Calculated properties

4H-SiC (P63mc), sulfur–vacancy defect pair (S_C–V_Si), 4H polytype, charge -1, spin 1/2, on the hexagonal site of C and the quasi-cubic site of Si, about C1 symmetry, nucleus: Si with 4 C at 1.84 to 1.91 Å, 1.84 Å from the atom with the most spin by DD-PBE0 on HSE06 geometries (remark: the isotropic part lacks core polarization) -> isotropic hyperfine constant a(²⁹Si) 30.6 MHz, anisotropic HF interaction constant b for ²⁹Si (defined by A∥ = a + 2b) 0.51 MHz
c-Si, gold–chromium defect pair (Au_Si–Cr_i), charge +1, spin 1, about C3v symmetry, nucleus: Si with 3 Si at 2.35 to 2.40 Å, 1 Au at 2.49 Å and 1 Cr at 2.72 Å, 2.72 Å from the atom with the most spin, mean of 3 alike by PBEsol on HSE06 geometries (remark: may be spin-contaminated; the isotropic part lacks core polarization) -> isotropic hyperfine constant a(²⁹Si) 29.7 MHz, anisotropic HF interaction constant b for ²⁹Si (defined by A∥ = a + 2b) 5.84 MHz
α-quartz SiO2 (P3221), Ga on Si's site next to S on O's site, charge +2, spin 1/2, about C1 symmetry, nucleus: Si with 3 O at 1.58 to 1.60 Å and 1 S at 2.35 Å, 2.35 Å from the atom with the most spin by DD-PBE0 on HSE06 geometries (remark: the isotropic part lacks core polarization) -> isotropic hyperfine constant a(²⁹Si) 21.2 MHz, anisotropic HF interaction constant b for ²⁹Si (defined by A∥ = a + 2b) 0.92 MHz
zinc-blende SiGe, chromium replacing silicon, an ordered alloy, charge 0, spin 1, about Td symmetry, nucleus: Si with 4 Ge at 2.40 Å, 7.86 Å from the atom with the most spin, mean of 12 alike by PBEsol on HSE06 geometries (remark: may be spin-contaminated; the isotropic part lacks core polarization) -> isotropic hyperfine constant a(²⁹Si) 1.23 MHz, anisotropic HF interaction constant b for ²⁹Si (defined by A∥ = a + 2b) 0.45 MHz
corundum (Al2O3), silicon–yttrium defect pair (Si_Al–Y_Al), charge 0, spin 1/2, about C3 symmetry, nucleus: Si with 3 O at 1.71 Å, part of the defect and with the most spin by DD-PBE0 on HSE06 geometries (remark: this charge is never the stable one; the isotropic part lacks core polarization) -> isotropic hyperfine constant a(²⁹Si) -1898 MHz, anisotropic HF interaction constant b for ²⁹Si (defined by A∥ = a + 2b) -51.7 MHz
beta-Si3N4, silicon–titanium defect pair (Si_N–Ti_Si), charge +3, spin 1, on the N site with 3 Si at a mean 1.74 Å, about Cs symmetry, nucleus: Si with 4 N at 1.72 to 1.78 Å, 3.99 Å from the atom with the most spin, mean of 2 alike by PBEsol on HSE06 geometries (remark: the isotropic part lacks core polarization) -> isotropic hyperfine constant a(²⁹Si) -6.60 MHz, anisotropic HF interaction constant b for ²⁹Si (defined by A∥ = a + 2b) -0.52 MHz
beta-Ga2O3 (C2/m), carbon–silicon defect pair (C_O–Si_Ga), charge 0, spin 1/2, on the Ga site with 4 O at a mean 1.84 Å and the O site with 3 Ga at a mean 1.87 Å, about C1 symmetry, nucleus: Si with 3 O at 1.67 to 1.68 Å and 1 C at 1.77 Å, part of the defect, 1.77 Å from the atom with the most spin by HSE (remark: the isotropic part lacks core polarization) -> isotropic hyperfine constant a(²⁹Si) 46.7 MHz, anisotropic HF interaction constant b for ²⁹Si (defined by A∥ = a + 2b) -2.37 MHz
HfSiO4 (I41/amd), B on Si's site next to P on Si's site, charge +1, spin 1/2, about Cs symmetry, nucleus: Si with 4 O at 1.62 to 1.63 Å, 3.22 Å from the atom with the most spin by PBEsol on HSE06 geometries (remark: the isotropic part lacks core polarization) -> isotropic hyperfine constant a(²⁹Si) 1.74 MHz, anisotropic HF interaction constant b for ²⁹Si (defined by A∥ = a + 2b) -0.26 MHz
Si2N2O (Cmc21), C on N's site next to N on O's site, charge +1, spin 1/2, about C1 symmetry, nucleus: Si with 1 O at 1.62 Å and 3 N at 1.72 to 1.76 Å, 5.57 Å from the atom with the most spin by HSE (remark: the isotropic part lacks core polarization) -> isotropic hyperfine constant a(²⁹Si) -7.73 MHz, anisotropic HF interaction constant b for ²⁹Si (defined by A∥ = a + 2b) -0.89 MHz
cubic Y2O3 (Ia-3), Si on Y's site next to Si on Y's site, charge +1, spin 1/2, on the Y site with 6 O at a mean 2.28 Å and the Y site with 6 O at a mean 2.28 Å, about C1 symmetry, nucleus: Si with 4 O at 1.66 to 1.69 Å, part of the defect, 3.78 Å from the atom with the most spin by r2SCAN on HSE06 geometries (remark: this charge is never the stable one; the isotropic part lacks core polarization) -> isotropic hyperfine constant a(²⁹Si) -24.1 MHz, anisotropic HF interaction constant b for ²⁹Si (defined by A∥ = a + 2b) -0.76 MHz